Rb4NaIn2TaSe8 (space group P42/nmc) / r2SCAN+rVV10 / ΔHf -1.19 eV atom⁻¹
(031) orthorhombic Cs2Hg2MgS4 surface (space group Ibam) / r2SCAN+rVV10 / specific surface energy 0.33 J m-2
orthorhombic AuNTi2 (space group Cmcm) / revTPSS / net magnetization 0.00 μB/atom
trigonal AuLuMg2O4 (space group P-3m1) / HSEsol / net magnetization 0.00 μB/atom
Sr5Ir16O32 (space group Cm) / r²SCAN (remark: the magnetic order is undecided) / site magnetic moment (max.) 0.22 μB / magnetisation μ0M 0.00 T / magnitude of the spin polarisation of the Fermi-level density of states 3 % / energy by which FM order is favored over the best competing order 0.0 meV per magnetic atom
NiIn5V6O24 (space group P-1) / r2SCAN+U / ΔHf -2.12 eV atom⁻¹
monoclinic FLaO3Se (space group P2_1/c) / r²SCAN / ΔHf -2.59 eV atom⁻¹
(001) tetragonal N35Ti29 surface (space group I4/m) / r²SCAN / work function 3.85 eV
rhombohedral ordered ZnTe0.5Se0.5 (space group R3m) / r2SCAN+rVV10 / D_calc 5.55 g/cm³ / energy relative to the most stable decomposition products 31 meV/atom / E_coh per atom 2.79 eV atom⁻¹
tetragonal Cu3O4Tl (space group P4/mmm) / r2SCAN+U+rVV10 / site magnetic moment (max.) 0.63 μB / magnetisation μ0M 0.00 T / energy by which FM order is favored over the best competing order -115 meV per magnetic atom
trigonal F2KO4Y3 (space group P-3m1) / r2SCAN+rVV10 / ΔHf -3.72 eV atom⁻¹
tetragonal SnTeTi (space group P4/nmm) / r²SCAN / ΔHf -0.44 eV atom⁻¹
triclinic Li5Mo5Se8Ta (space group P1) / r2SCANh / calculated smallest direct gap 1.86 eV / calculated band gap in the presence of spin-orbit coupling 1.79 eV / D_calc 6.32 g/cm³ / energy relative to the most stable decomposition products 46 meV/atom
tetragonal Bi2Cl4S (space group I4/mcm) / r2SCAN+D4 / net magnetization 0.00 μB/atom
orthorhombic MgS2Sn (space group Pnma) / r2SCAN+rVV10, harmonic / r2SCAN frequency of the lowest optical mode at Γ (negative values denote imaginary frequencies) 29 cm-1 / ω_max(Γ) (r2SCAN, no LO-TO splitting) 417 cm-1 / softest cell-doubling zone-boundary phonon in r2SCAN (imaginary frequencies given as negative) 21 cm-1 / r2SCAN most negative phonon frequency (0 if no imaginary modes) 0 cm-1 / highest frequency in the r²SCAN phonon dispersion 417 cm-1 / r2SCAN phonon frequency averaged over all modes 196 cm-1
Ba4La8Zn3SnO20 (space group P2) / r2SCAN+U / net magnetization 0.00 μB/atom